Calculated properties

## glassy InGaZnO4, Ga atom (neighbours O at 1.83, 1.84 and 1.92 Å; H at 1.62 Å; nearest metal In at 3.08 Å; 1.62 Å from the defect) at an O vacancy holding one H (charge +1; as H on metal; the missing O was bonded to 2 In and 1 Ga; nearest metals Ga at 1.8 Å, In at 2.2 Å, In at 3.0 Å, Ga at 3.7 Å and Ga at 3.7 Å)
r2SCAN meta-GGA results
remark: not checked against measurements; a learned potential made the glass; without the cell's charged background, about 0.2 eV higher per unit of positive charge; with the core hole its sign may differ
initial-state Ga 1s core-level binding energy shift relative to the Ga average in the defect-free film: 0.44 eV
initial-state chemical shift of the Ga 1s XPS binding energy from the same atom's defect-free value: 0.46 eV

## amorphous multicomponent oxide with In, Ga and Zn cations in a mole ratio of 5:1:6, In atom (neighbours O at 2.01, 2.04, 2.22 and 2.51 Å; H at 1.89 Å; nearest metal In at 3.22 Å; 1.89 Å from the defect) at an O vacancy holding one H (charge +1; as H on metal; the missing O was bonded to 2 In and 2 Zn; nearest metals Zn at 2.0 Å, In at 2.2 Å, Zn at 2.2 Å, In at 2.3 Å and Ga at 3.7 Å)
r2SCAN meta-GGA results
remark: not checked against measurements; a learned potential made the glass; without the cell's charged background, about 0.2 eV higher per unit of positive charge; with the core hole its sign may differ
initial-state In 1s core-level binding energy shift relative to the In average in the defect-free film: 0.42 eV
initial-state chemical shift of the In 1s XPS binding energy from the same atom's defect-free value: 0.33 eV

## shorted capacitor of polar (Pca21) Hf0.5Zr0.5O2 (001) on W(110) and under Mo(110), 8 cation planes thick, ordered alloy, bcc W and bcc Mo strained to fit the film, abrupt single-domain model, polarization counted from cubic fluorite, polarized toward the top interface
r2SCAN+rVV10 results
remark: not checked against measurements
normal component of the zero-field polarization for the geometry of the film's central layers, measured from centrosymmetric cubic fluorite: 54.4 μC/cm2
mid-film electric displacement: 54.1 μC/cm2
out-of-plane strain at the film center relative to bulk with the same in-plane lattice parameters: -0.1 %
bulk-averaged out-of-plane polar cation–anion offset Δz_bulk: 0.29 angstrom

## amorphous SiO2 after drying (1.4 free OH/nm², with strained, exposed Si), band of the Si-O stretch of OH bonded to Si (mixed with the motion of the slab's own bonds; one mode per cell) at the reacting site before the step O-H* + SiMe3(NMe2) → O-SiMe3* + HNMe2, cell covering 1.5 square nanometres
rev-vdW-DF2 results
remark: such values missed their lab check in r2SCAN+rVV10; one small patch, and a learned potential made the glass
harmonic wavenumber: 926 cm⁻¹

## hexagonal Ru in P6_3/mmc, #194, hop of a single Mg impurity into an adjacent Ru vacancy, 2.7 Å hop along (1, 1, 0) in fractional coordinates
r2SCAN meta-GGA results
remark: not checked against measurements
migration barrier: 0.76 eV

## bond scission in a free BCl3(NH3) molecule to form BCl3 and NH3
r2SCAN-D4//ωB97X-D3(BJ) results
remark: not checked against measurements
dissociation energy at 0 K: 0.96 eV

## amorphous In-Ga-Zn oxide (In:Ga:Zn = 2:2:1), O atom (bonded to 2 Ga and 2 Zn; 3.89 Å from the defect) at interstitial H (charge +1; as a hydroxyl; nearest metals Ga at 2.3 Å, Ga at 2.5 Å, Zn at 2.6 Å, In at 2.7 Å and Zn at 3.2 Å)
r2SCAN meta-GGA results
remark: not checked against measurements; a learned potential made the glass; without the cell's charged background, about 0.2 eV higher per unit of positive charge; with the core hole its sign may differ
initial-state O 1s core-level binding energy shift relative to the O average in the defect-free film: 0.30 eV
initial-state chemical shift of the O 1s XPS binding energy from the same atom's defect-free value: 0.15 eV

## alpha-Al2O3 in R-3c, #167, Na_i defect, each chemical potential set to the energy per atom of the pure element
r2SCAN with HSE06 band edges results
remark: a lower state may be missing; not checked against measurements
defect formation energy with EF halfway between the VBM and CBM: 3.36 eV
stable charge state q at midgap EF: 1 e